Relaxed structures from a DFT study of Ga on Zr's site next to Hf on Zr's site in ZrO2 (P21/c)

They can include metastable forms, forms that only their symmetry keeps from distorting, and reference structures, such as a clean host or a free molecule. Many lattices were held, and may come from another functional. Learned potentials proposed many of the starting structures, and made any amorphous part.

A supercell with the defect (1 Ga, 1 Hf, 96 O and 46 Zr atoms, net moment 1 μB), relaxed in HSE06:
144
Lattice="-4.2917 -10.4497 -5.2508 4.2917 -10.4497 5.2508 -11.1685 5.2249 5.2802" pbc="T T T"
Zr -3.393 -10.275 -3.76
O -4.945 -9.117 -2.775
O -4.488 -6.566 -2.493
O -4.518 -11.795 -2.428
O -2.58 -4.23 -1.857
O -2.603 -14.781 -1.829
O -7.767 -9.554 -1.84
O -2.617 -9.555 -1.84
Zr -6.062 -10.663 -1.505
Zr -6.07 -5.471 -1.517
Zr -3.806 -13.295 -1.072
Zr -8.968 -8.065 -1.085
Zr -3.801 -8.068 -1.111
O -2.099 -17.395 -0.786
O -7.26 -12.154 -0.782
O -2.106 -12.165 -0.776
O -12.415 -6.922 -0.754
O -7.259 -6.948 -0.775
O -2.115 -6.908 -0.783
O -0.213 -19.773 -0.214
O -5.376 -14.411 -0.105
O -0.22 -14.42 -0.118
O -10.524 -9.178 -0.106
O -5.373 -9.179 -0.127
O -0.231 -9.17 -0.131
O -10.535 -3.957 -0.103
O -5.382 -3.953 -0.128
O -0.25 -3.962 -0.118
O -10.073 -6.498 0.143
O -4.93 -6.487 0.14
O -4.935 -11.721 0.163
O -3.029 -3.495 0.74
O -3.039 -13.972 0.808
O -8.189 -8.746 0.801
O -3.044 -8.734 0.79
O -13.377 -3.52 0.81
O -8.197 -3.511 0.807
Zr -1.342 -18.088 1.093
Zr -6.498 -12.843 1.123
Zr -1.337 -12.836 1.103
Zr -11.644 -7.622 1.125
Zr -6.489 -7.61 1.122
Zr -1.336 -7.612 1.105
Zr -11.663 -2.389 1.122
Zr -6.503 -2.379 1.122
Zr -1.271 -2.408 1.173
Zr -4.246 -15.462 1.541
Zr 0.909 -15.451 1.518
Zr -9.395 -10.233 1.547
Zr -4.246 -10.225 1.536
Zr 0.907 -10.218 1.515
Zr -9.402 -5.004 1.545
Zr -4.224 -4.986 1.528
Zr 0.935 -5.011 1.523
Zr -4.244 0.219 1.529
O -2.533 -16.598 1.846
O -2.538 -11.348 1.842
O -2.533 -6.12 1.847
O -7.697 -0.89 1.848
O -2.523 -0.906 1.792
O -7.69 -11.357 1.861
O -12.822 -6.128 1.875
O -7.69 -6.125 1.853
O -5.807 -14.332 2.518
O -0.661 -14.342 2.515
O -10.957 -9.11 2.529
O -5.808 -9.103 2.515
O -0.657 -9.113 2.503
O -10.964 -3.874 2.523
O -5.799 -3.875 2.504
O -0.634 -3.89 2.526
O -5.808 1.348 2.514
O -5.361 -17.015 2.766
O -10.508 -11.794 2.764
O -5.358 -11.791 2.781
O -0.212 -11.805 2.752
O -10.498 -6.565 2.778
O -5.358 -6.558 2.78
O -0.207 -6.574 2.758
O -10.525 -1.324 2.778
O -5.363 -1.332 2.756
O -8.616 -14.752 3.415
O -3.479 -14.785 3.43
O -8.625 -9.545 3.435
O -3.476 -9.542 3.425
O 1.682 -9.535 3.398
O -8.628 -4.316 3.427
O -3.456 -4.3 3.402
O -8.639 0.923 3.431
Zr -6.924 -15.898 3.748
Zr -1.774 -10.664 3.731
Zr -1.767 -5.457 3.743
Zr -6.928 -5.442 3.749
Zr -6.944 -0.199 3.739
Zr -12.066 -10.684 3.752
Zr -6.926 -10.677 3.759
Zr -12.079 -5.447 3.751
Zr -12.071 -0.211 3.763
Zr 0.409 -13.31 4.142
Zr 0.492 -8.073 4.149
Zr -9.844 -13.313 4.17
Zr -4.677 -13.285 4.17
Zr -9.821 -8.058 4.174
Zr -4.686 -8.061 4.173
Zr -9.831 -2.828 4.169
Zr -4.678 -2.827 4.159
Zr -9.869 2.457 4.198
O 2.256 -12.001 4.446
O -8.133 -12.16 4.495
O -2.959 -12.163 4.475
O -8.121 -6.926 4.493
O -2.978 -6.925 4.48
O -8.124 -1.703 4.479
O -1.09 -9.189 5.135
O -6.247 -3.946 5.134
O -6.241 -9.183 5.152
O -10.943 -11.75 5.406
O -5.795 -11.725 5.406
O -0.612 -11.729 5.373
O -10.944 -6.495 5.403
O -5.795 -6.499 5.434
O -0.639 -6.498 5.389
O -10.939 -1.269 5.405
O -5.795 -1.27 5.391
O -10.825 3.773 5.601
O -3.902 -8.74 6.048
O 1.238 -8.736 6.043
O -9.055 -3.506 6.05
O -3.909 -3.521 6.041
O -9.064 -8.733 6.063
O -9.026 1.666 6.057
Hf -7.351 -2.378 6.347
Zr -7.377 -7.58 6.415
Zr -2.203 -7.614 6.366
Zr -5.116 -10.205 6.805
Zr -5.115 -5.003 6.807
O -8.564 -11.341 7.126
O -8.567 -6.1 7.12
O -3.415 -6.141 7.118
O -8.549 -0.922 7.119
O -6.695 -3.84 7.734
O -6.671 -9.06 7.786
O -6.294 -6.466 8.12
Ga -7.792 -5.192 8.763
